Within r2SCAN+rVV10, a top Si atom (originally bonded to 3 O and 1 F) carrying 1 I (the surface has 1 F fewer) on α-cristobalite SiO2(101), θ(F) = 4.9 nm⁻² (periodic surface cell, 1.63 nm² in area) is found to have a QTAIM charge of the Si atom of 3.16 e, an outward relaxation of the Si atom of 0.03 Å, a minimum bond length of the Si atom to the surface of 1.61 Å and a number of remaining Si–surface bonds of 3.
Within r2SCAN, interstitial silicon (Si_i) in indium gallium zinc oxide (ZnInGaO4) (R3m, rhombohedral) (remark: this charge state isn't settled) is found to have a net atomic charge of Si from Bader analysis, defect charge state +2 of 2.81 e.
Interstitial silicon (Si_i) in α-quartz germanium dioxide was studied in r2SCAN (remark: this charge state isn't settled), where its net atomic charge of Si from Bader analysis, defect charge state 0 equals 3.03 e.
Within r2SCAN+rVV10, silicon incorporated on the molybdenum sublattice (SiMo) in molybdenite (molybdenum disulfide) (P63/mmc, hexagonal) is found to have a net atomic charge of Si from Bader analysis, defect charge state -1 of 2.30 e and a net atomic charge of Si from Bader analysis, defect charge state -2 of 2.33 e.